- P<sub>2</sub>Se<sub>3</sub>, 2D sheet, uniaxial strain of +1% in the sheet plane, transverse to the shortest primitive vector: HSEsol theoretical direct band gap 2.853 eV
- Al<sub>2</sub>InP<sub>3</sub> (Pmm2), under uniaxial strain of +2% in the [010] direction: GGA-PBE theoretical direct band gap 1.495 eV
- HfS<sub>2</sub>, 2D sheet: GGA-PBE theoretical direct band gap 2.043 eV
- ordered Cd<sub>0.8</sub>Hg<sub>0.2</sub>S<sub>0.4</sub>Te<sub>0.6</sub> (Cm), -1% (100) biaxial strain: HSE06@PBE theoretical direct band gap 0.751 eV